Calculated properties

| formula | case | functional | remark | result |
|---|---|---|---|---|
| O vacancy near the amorphous SiO2/β-Ga2O3(010) interface | interface 1, depth 1.5 Å into a-SiO2, 2 silicon neighbors | TASK | one site in one model; one charge is only metastable; includes a wider rearrangement of the stack; the same calculation in HSE06 missed its lab check | Fermi-level position of the +1/0 charge-state crossover above the β-Ga2O3 VBM -0.03 eV |
| H interstitial near the a-Al2O3/β-Ga2O3(-201) interface | 0.2 Å into the β-Ga2O3 from interface 1, bonded to 1 O at charge +1, bonded to 3 Al at charge -1 | HSE06 | one site in one model; one charge is only metastable; its depth differs with its charge; this method missed its lab check | Fermi-level position of the +1/0 charge-state crossover above the β-Ga2O3 VBM 6.15 eV; transition level below conduction band of β-Ga2O3 (+1/0) -1.95 eV; thermodynamic transition level ε(+1/0) relative to the valence band maximum of amorphous Al2O3 5.47 eV; E_CBM(a-Al2O3) − ε(+1/0) -0.03 eV; Fermi-level position of the +1/-1 charge-state crossover above the β-Ga2O3 VBM 4.46 eV; transition level below conduction band of β-Ga2O3 (+1/-1) -0.27 eV |